DFT results

Crystal; Symmetry; System; Functional; Remark; Result
bare Mo(110); -; "reaction MoO2Cl2 → MoO2Cl* + Cl* at a full inhibitor layer of HCOOH (bound by HCOOH → CHO2* + ½ H2; 7.2 per nm²), 1.54 nm² cell"; r²SCAN+rVV10; -; Bader charge of the reacting Cl atom at the transition state -0.62 e
the gas-phase dissociation TaMeCl4 → TaCl4 + CH3; -; -; B2GP-PLYP-D3(BJ)//ωB97X-D3(BJ); not checked against measurements; bond dissociation energy at 0 K 2.39 eV
gaseous AsF4⁻; -; singlet, anion of: arsenic tetrafluoride; ωB97X-D3(BJ); -; "minimum center–ligand bond length r(As–F) 1.756 Å; longest As–F distance from the central atom to a ligand 1.884 Å; F-As-F bond angle (min.) 86 degrees; max. bond angle F-As-F 168 degrees"
hydrogen-passivated Si(100)-2×1 surface with a single H on every dimer atom; -; B atom (bonded to 4 H, and to Si of the surface) of intact adsorbed BH3, θ = 0.85 nm⁻²; r²SCAN on r²SCAN+rVV10 geometries; -; "ground-state QTAIM charge of B 1.70 e; final-state partial charge on B from Bader analysis, including the charge of the core hole -0.20 e; number of electrons gained by the adsorbate on core-hole formation from Bader analysis, which overestimates the charge transfer 0.28"
alpha-quartz silicon dioxide; -; Sn_Si, charge -1, spin 1/2, about C1 symmetry, nucleus: O with 2 Si at 1.61 to 1.62 Å, 3.33 Å from the atom with the most spin; PBEsol on HSE06 geometries; a lower, rearranged state exists; "Fermi contact hyperfine coupling a_iso of ¹⁷O -20.8 MHz; ¹⁷O anisotropic HFCC A_aniso (A∥ = A_iso + 2A_aniso) -1.66 MHz; e²qQ/h for ¹⁷O -5.21 MHz; Voronoi atomic spin population ρ 0.036 electrons"
4H-SiC; P63mc; P on C's site, on the 2a site with 4 Si neighbours at a mean 1.89 Å; DD-RSH-CAM; this charge state isn't settled; "d_min(P–Si), q = 0 2.15 Å; distance of the P atom from the lattice site, charge 0 0.01 Å"
gas-phase dissociation AlF3(NCMe)⁻ → AlF3⁻ + MeCN; -; NCMe: acetonitrile; ωB97M-V//ωB97X-D3(BJ); not checked against measurements; ΔE_diss(0 K) 1.43 eV
amorphous InGaZnO4; -; O atom (neighbours Ga at 1.83 Å (which has 4 O), Zn at 1.90 Å (4 O), In at 2.17 Å (5 O)), defect-free, quenched sample 4, 1 eV broadening, energy scale calibrated to ZnO's measured peak; LAK with a full core hole on r²SCAN geometries; "not checked against measurements; a learned potential made the glass"; "O K-edge σ_abs at peak 1 of 2 0.98 Mb; O K-edge absorption cross section at the 2nd of 2 peaks 0.33 Mb"
amorphous HfO2 with 6.7×10¹⁴ OH/cm²; -; reaction O-H* + HfCp2Me2 → O-Hf(C5H5)2Me* + CH4 (HfCp2Me2 = bis(cyclopentadienyl)dimethylhafnium), 1.19 nm² periodic slab, gas held at 10 Pa; transition-state theory on r²SCAN+rVV10; "this method missed its lab check on sticking probabilities; one patch of a glass that a learned potential made"; "Arrhenius activation energy of the reaction from the adsorbed state at 250 °C 0.71 eV; log10 of the pre-exponential factor for the reaction from the adsorbed state in s⁻¹ at 250 °C 11.3; log10(k/s⁻¹) from the adsorbed state at 250 °C 4.4; common logarithm of the rate coefficient for the reverse process (per second) at 250 °C -10.9; log10 of the reaction probability per impingement at T = 250 °C -2.7"
interstitial H near the interface of SiO2 on 4H-SiC(1-100); -; 2.0 Å into the 4H-SiC from interface 1, bonded to 1 C + 1 Si at charge +1, bonded to 1 C at charge -1; HSE06; one site in one model; "net spin magnetic moment in charge state +1 0.00 μB; H–C bond length, the shortest bond of the H atom, in charge state +1 1.102 Å; Q(H) from IAO analysis, charge state +1 0.10 e"
β-Si3N4(0001) with 6.0 NH2 and 6.0 NH per nm²; -; "surface N atom (bonded to H and Si, and to Hf of the adsorbate; accepting an H bond from N; 0.1 Å above the adsorbate-free surface's top heavy atom) beside the adsorbed product of the step N-Hf(NEtMe)3* + N2H4 → N-Hf(NEtMe)2(NHNH2)* + HNEtMe (earlier: Hf(NEtMe)4 binds at N-H and loses NEtMe as HNEtMe), coverage 0.67 per nm²"; r²SCAN+rVV10; the product may have lower forms; "bond distance R(N–H) 1.01 Å; bond distance R(N–Si) 1.70 Å; substrate–adsorbate bond distance d(N–Hf) 2.11 Å; H···A hydrogen-bond length (accepted from N) 2.26 Å"
ligand redistribution MoF6(g) + BCl3(g) → MoClF5(g) + BCl2F(g); -; -; transition-state theory with Eckart tunneling on PBE0-D3(BJ)//ωB97X-D3(BJ); not checked against measurements; "log10 of the bimolecular rate constant in cm³/(molecule·s) at 100 °C (high-pressure limit) -24.3; log10 of the bimolecular rate constant in cm³/(molecule·s) at 200 °C (high-pressure limit) -22.2; log10 of the bimolecular rate constant in cm³/(molecule·s) at 300 °C (high-pressure limit) -20.7; log10 of the bimolecular rate constant in cm³/(molecule·s) at 400 °C (high-pressure limit) -19.7"
individual Cu ad-atom on Cu(111) whose topmost layer has one in four atoms replaced by Sn; -; -; PBEsol; "the same calculation in r2SCAN+rVV10 missed its lab check on metal adatoms; the added element's arrangement is assumed"; adatom adsorption energy, E_ads = E(slab+atom) − E(slab) − E(atom) -3.101 eV
monoclinic HfO2(010) slab contacted on both sides by TiN(001); -; "O atom (bonded to 2 Hf at 1.99 to 2.01 Å and 1 Ti at 2.36 Å; 2.0 Å from the defect's centre; 2.3 Å into the monoclinic HfO2(010) from the electrode's outer plane) at an O vacancy (4.2 Å into the monoclinic HfO2(010) from the electrode's outer plane) in a stack"; PBEsol ΔSCF on r²SCAN geometries; "atoms' shifts narrowly missed their lab check; one small model of the interface; the stack has a lower, rebuilt form; atoms move off their sites"; "O 1s binding energy shift with respect to the same atom without the defect 0.19 eV; O 1s core-level shift in the initial-state approximation, with respect to the same atom in the absence of the defect 0.42 eV; final-state contribution to the O 1s core-level shift relative to the same atom without the defect -0.23 eV"
Ti(NH3)Cl2* → Ti(NH3)Cl* + Cl* on N/Ti-terminated TiN(100); -; -; rev-vdW-DF2; "this method missed its lab check; the top lies below the separated reactants or products"; transition-state energy relative to the adsorbed reactant 1.11 eV
the reaction 3 Ni(iPr-dad)2(g) + 1/2 [AlCl3]2(g) → Ni3Al(s) + 6 CH3CCH(g) + 9 C2H2(g) + 12 HCN(g) + 39/2 H2(g) + 3 HCl(g); -; iPr-dad: 1,4-diisopropyl-1,4-diazabutadiene; ωB97M-V with measured sublimation enthalpies and rev-vdW-DF2's formation energy of the solid; this method missed its lab check; reaction enthalpy ΔH at T = 298 K 52.85 eV
gas-phase electron-impact dissociative ionization e + SiFI → SiF⁺ + I + 2e; -; -; B2GP-PLYP-D3(BJ)//ωB97X-D3(BJ); not checked against measurements; thermodynamic energy threshold E_thr at 0 K 10.40 eV
F on O's site in amorphous In-Ga oxide (In:Ga = 2:1); -; mean over sites; HSE06 (relaxed in HSE06); "a learned potential made the glass; not checked against measurements; the sites that gave a value needn't be typical"; "ΔE for filling V_O with ½F2 (q = 0 → +1, EF = E_CBM, negative if favorable) -4.62 eV; ΔE for filling V_O with ½F2 (q = +2 → +1, EF = E_CBM, negative if favorable) -4.00 eV"
sinoite (disilicon dinitride oxide); -; V_Si–V_O center, charge -3, spin 1/2, about C1 symmetry, nucleus: O with 2 Si at 1.63 Å, 3.83 Å from the atom with the most spin; r²SCAN on HSE06 geometries; in a test radical the isotropic part was over 25% off the all-electron value; "Fermi contact hyperfine coupling a_iso of ¹⁷O -5.67 MHz; ¹⁷O anisotropic HFCC A_aniso (A∥ = A_iso + 2A_aniso) -0.46 MHz"
gaseous MoOCl2(NMe3); -; name: dichlorooxo(trimethylamine)molybdenum; ωB97M-V//ωB97X-D3(BJ); "not checked against measurements; a ground state's spin is unsure"; electron affinity E(optimized neutral) − E(optimized anion) 1.17 eV
clean W(110) surface; -; "reaction [CHO2]* + HfCl4 → Cl* + [CHO2]HfCl3* at a full inhibitor layer of HCOOH (bound by HCOOH → CHO2* + ½ H2; 7.4 per nm²), 1.48 nm² periodic slab, gas held at 10 Pa"; transition-state theory on r²SCAN+rVV10; "not checked against measurements; from a constrained structure, not a true saddle; with estimated vibrations"; "log10 of the pre-exponential factor for the reaction from the adsorbed state in s⁻¹ at 250 °C 13.1; log10(k/s⁻¹) from the adsorbed state at 250 °C -7.9"
reaction Ir(EtCp)(chd)* + O* → Ir(chd)* + cyclo[C(CH2CH3)(O)CHCHCHCH]* on Ir(111); -; chd: 1,3-cyclohexadiene; optB88-vdW//rev-vdW-DF2; "the same calculation in rev-vdW-DF2 missed its lab check; the path may rise further; only an estimate, as no saddle converged"; ΔE‡ from the separately adsorbed reactants 1.06 eV
gaseous ReOCl2; -; name: dichlorooxorhenium; ωB97M-V without VV10//ωB97X-D3(BJ); -; permanent dipole moment (PDM) 0.59 D
CuInP2S6-type monolayer of CuInP2Se6; -; in a form with no polar shift, on its own relaxed lattice; LDA; not checked against measurements; energy relative to the polar phase 45.78 meV per 10-atom cell
fluorinated β-Ga2O3(010) with 11.6×10¹⁴ F/cm²; -; ligand transfer F* + GeCl4 → Cl* + GeFCl3, which hands Cl to a top Ga atom (originally bonded to 3 F and 2 O), surface unit cell of 1.37 nm²; ωB97M-V//r²SCAN+rVV10; "not checked against measurements; the surface is metastable, as it has a lower form"; "E_ads of the reactant prior to reaction (more negative = stronger binding) -0.81 eV; ΔE_rxn (separated reactants → adsorbed products, before desorption) -0.60 eV"
elemental silver; Fm-3m; substitutional Mg on the Ag site at the maximum of the generalized stacking fault energy (GSFE) curve for 1/6[11-2] slip on the (111) plane; r2SCAN; not checked against measurements; "E_seg at the site nearest the fault plane, negative for binding -0.003 eV; Δγ per 1% of sites (dilute random solution estimate) 0.1 mJ/m²"
I-loss channel forming InI⁻ in DEA to gaseous InI2; -; -; PBE0-D3(BJ)//ωB97X-D3(BJ); not checked against measurements; thermodynamic energy threshold E_thr at 0 K 0.39 eV
neutral Sc atom interacting with a neutral Se atom in vacuum; -; lowest-lying state found, central collision (b = 0), energy in the centre-of-mass frame; scalar-relativistic PBE0; not checked against measurements; "classical turning point at 1 eV 1.738 Å; classical turning point at 3 eV 1.676 Å; classical turning point at 10 eV 1.533 Å; classical turning point at 30 eV 1.316 Å; classical turning point at 100 eV 1.034 Å; classical turning point at 300 eV 0.781 Å"
HCOOH-adsorbed hydroxylated m-ZrO2 (-111) surface, 4.5 bridging OH groups/nm²; -; adsorbed without dissociation, 0.75/nm²; r²SCAN+rVV10; "at best metastable, as a reacted form is lower in r2SCAN+rVV10; a bond of the surface opens"; "Bader charge on the adsorbate (net, positive for electron loss) -0.18 e; vacuum energy level shift on adsorption 0.20 eV"
Ge–Si bond cleavage in GeH(SiH3)(OH)-SiH3 (a cluster model of SiGe) by HF in aqueous solution; -; extra explicit waters: 3, etchant: 1 M, mechanism: associative; ωB97M-V/SMD//B3LYP-D4; "this method missed its lab check; the change with temperature is unreliable; ωB97M-V's barriers for Ge and SiGe are far above those from measured etch rates"; "maximum Gibbs energy rise from the reactants or any minimum to a later transition state at 80 °C 165.9 kJ/mol; log₁₀(k_TST/s⁻¹) per bond (80 °C, [etchant] = 1 M) -11.7"
2H-aluminum nitride; -; N_i–H_i center, charge -1, spin 1/2, about Cs symmetry, nucleus: Al with 5 N at 1.92 to 1.99 Å, 1.94 Å from the atom with the most spin, mean of 2 alike; HSE06; "this charge is never the stable one; the isotropic part lacks core polarization"; "isotropic ²⁷Al HFCC -26.5 MHz; ²⁷Al anisotropic hyperfine constant b (A∥ = a + 2b) 2.37 MHz"
gas-phase reaction Zn(OMe)2 + H2S → Zn(OMe)(SH) + MeOH; -; -; transition-state theory on PBE0-D3(BJ); "not checked against measurements; the reactants first form a complex; the barrier from the reactants' complex may be much higher"; "log10 of the pseudo-first-order rate coefficient (s⁻¹) at 200 °C under 100 Pa of the co-reactant 6.1; log10 of the pseudo-first-order rate coefficient (s⁻¹) at 300 °C under 100 Pa of the co-reactant 5.6; log10 of the pseudo-first-order rate coefficient (s⁻¹) at 400 °C under 100 Pa of the co-reactant 5.2"